Simulation summary

[BLYP] KCN (potassium cyanide) (R3m, rhombohedral): computed band-gap energy = 5.1 eV
[PBEsol] Ti3Ir2NiIn2Si (Amm2): average volume per atom = 15 Å3/atom
[r²SCAN] AlB2-type CrB2 (P6/mmm): computed band-gap energy = 0.0 eV; vs experiment: band gap 0 eV (a metal, no gap)
[PBEsol] ordered MnCo₂Sn₀.₇₅Si₀.₂₅ (R-3m, rhombohedral), lattice fixed to that of Mn₄Co₈Ge₃Si: net magnetic moment μ = 1.2 Bohr magnetons per atom
[r²SCAN] Sn₃Ge₂Pb₇ (P3m1, trigonal): N(E) within ~0.4 eV of E_F = 0.218 states/eV per atom
[HSE06] Ag3In2 (C2/m): formation enthalpy = 0.0 eV/atom
[r²SCAN] intermetallic Nb₃W₄Mo (P4/mmm, tetragonal): unit-cell parameter a = 3.210 angstrom, unit-cell edge length c = 12.88 angstrom, density ρ = 13.89 g/cm³, mean nearest-neighbour distance = 2.772 angstrom, minimum distance from Mo to its nearest neighbors = 2.751 angstrom, largest Mo–ligand distance in the first coordination shell = 2.751 angstrom
[SCAN] Ti₇NbS₈ (titanium niobium sulfide) (P-6m2, hexagonal) (remark: doubtful: it includes the strain energy of another functional's geometry): formation enthalpy = -1.6 eV/atom
[PBEsol] NaCdF₃ (sodium cadmium fluoride) (R3c, rhombohedral), uniaxial strain ε = -2% along [11-20]: absorption edge at α = 10 μm⁻¹ = 4.848 eV, reflectance at 589 nm = 4.416 %, n(589 nm) = 1.532, extinction coefficient k at 589 nm = 0.000, n(193 nm) = 1.627, extinction coefficient k at 193 nm = 0.485
[LDA] WTiO4 (I41md): N(E) within ~0.4 eV of E_F = 0.522 states/eV per atom
[PBEsol] Pb₅SnSe₆ (lead tin selenide) (P-3m1, trigonal): average volume per atom = 28 Å3/atom
[HSE06+D3(BJ)] C₁₀H₁₆N₄O₄ (P2₁/c, monoclinic): lowest zone-centre optic mode frequency (negative when imaginary) = 22.57 cm-1
[LMBJ] ordered Mg₀.₄Hg₀.₄Zn₀.₂Se (R3m, rhombohedral): effective mass of electrons = 0.16 m₀
[PBEsol] hexagonal La2O3 (P-3m1), +2% biaxial strain in the (11-20) plane, other dimensions held: total (electronic + ionic) dielectric constant = 33; vs experiment: unstrained La2O3 (hexagonal, P-3m1): static permittivity 30
[MACE-MPA-0 (machine-learned potential)] Na5PO4Te (P4/nmm): lowest zone-centre optic mode frequency (negative when imaginary) = 28.98 cm-1
[r²SCAN] Al₆InAs₃Sb₄ (R3m, rhombohedral), lattice fixed to that of InGa₆As₃Sb₄: mean nearest-neighbour distance = 2.565 angstrom, ⟨d_NN⟩ (Al site, 4-fold coordination) = 2.590 angstrom
[DD-r2SCANH] La₂Si₂O₇ (lanthanum disilicate) (C2/m, monoclinic): computed band-gap energy = 7.7 eV
[r2SCAN+D3(BJ)] TiVSn₂S₈ (titanium vanadium tin sulfide) (P2/m, monoclinic): net magnetic moment μ = 0.1 Bohr magnetons per atom
[PET-OMat-S (machine-learned potential)] Nb₄ZnAlC₂ (niobium zinc aluminum carbide) (P-6m2, hexagonal) (remark: without LO-TO splitting): highest optical phonon frequency at Γ = 634 cm-1
[LDA] Pb₂SnZr₃O₉ (lead tin zirconium oxide) (P4/mmm, tetragonal), lattice fixed to that of Pb₂SnTi₃O₉: computed smallest direct gap = 2.008 eV
[optB88-vdW] V₃Cr₃Ge₂ (vanadium chromium germanide) (R32, rhombohedral), (0001) biaxial strain, ε = +1.6%: N(E) within ~0.2 eV of E_F = 0.536 states/eV per atom
[r²SCAN] Ti6C3N2 (C2/m), -2% biaxial strain in the (010) plane: average volume per atom = 10 Å3/atom
[rVV10] Co3NiAl4 (P3m1): lowest zone-centre optic mode frequency (negative when imaginary) = 55.04 cm-1
[PBEsol] LiF2H (R-3m): formation enthalpy = -2.4 eV/atom; vs experiment: formation enthalpy -225.22 kcal/mol (298 K)
[r²SCAN] Cd6S4SeTe (Cm): formation enthalpy = -0.7 eV/atom
[LDA] MnCu5P (P4/mmm): N(E) within ~0.2 eV of E_F = 0.543 states/eV per atom, spin polarization near the Fermi level = -30.90 %, maximum site-projected spin moment = 3.439 μB
[SevenNet-0 (machine-learned potential)] BiRbSTe (R3m, rhombohedral): average volume per atom = 35 Å3/atom
[revTPSS] intermetallic Ni₂Cu₇Sn₃ (P3m1, trigonal): computed band-gap energy = 0.0 eV
[r²SCAN] In2GaAlN4 (Amm2): computed smallest direct gap = 1.085 eV
[r²SCAN] Fe₄Zr₅Si₃ (iron zirconium silicide) (C2, monoclinic): computed band-gap energy = 0.0 eV
[r²SCAN] RuPtGeSi (Pm, monoclinic): ⟨d_NN⟩ (Ru site, 10-fold coordination) = 2.679 angstrom
[WC] CMn₂ (C2/m, monoclinic), ↑↑↓↓: N(E) within ~0.4 eV of E_F = 0.882 states/eV per atom, maximum site-projected spin moment = 1.595 μB